Calculated properties

Crystal; System; Theory; Remark; Formation energy with respect to the stoichiometric interface and N2 at 0 K, without corrections [eV per N added]
shorted metal-ferroelectric-metal structure of Pca2_1 ZrO2(001) with Ti-terminated TiN(111) as top and bottom electrodes; 8 cation planes thick, rock-salt TiN strained to fit the film, abrupt single-domain model, polarization counted from cubic fluorite, with 1/2 N added for each outermost cation at its top interface, polarized toward the top interface; PBEsol on r2SCAN+rVV10 geometries; "not checked against measurements; includes any change in the interface's reconstruction"; -3.84
ferroelectric orthorhombic (Pca2_1) Hf0.5Zr0.5O2(001) sandwiched between RuAl(110) electrodes under short-circuit conditions; 8 cation planes thick, ordered alloy, CsCl-type RuAl strained to the film, abrupt single-domain model, polarization referenced to cubic fluorite, 1/2 N added per outermost cation at the top interface, P pointing toward the top interface; LDA on r2SCAN+rVV10 geometries; "not checked against measurements; includes any change in the interface's reconstruction"; -1.75
wurtzite Al0.67Sc0.33N(0001) capacitor with short-circuited W(110) electrodes; 8 cation planes thick, ordered alloy with zigzag chains of the rarer cation, bcc W strained to fit the film, abrupt single-domain model, with 1/3 N added for each outermost cation at its top interface, polarized toward the top interface; PBEsol with a finer k-mesh on r2SCAN+rVV10 geometries; "not checked against measurements; includes any change in the interface's reconstruction"; -2.13
ferroelectric Pca2_1 ZrO2(111) film sandwiched between Ru(0001) electrodes under short-circuit conditions; 6 cation planes thick, hcp Ru strained to fit the film, abrupt single-domain model, polarization counted from cubic fluorite, with 1/2 N added for each outermost cation at its top interface, polarized toward the top interface; LDA on r2SCAN+rVV10 geometries; "not checked against measurements; includes any change in the interface's reconstruction"; -1.47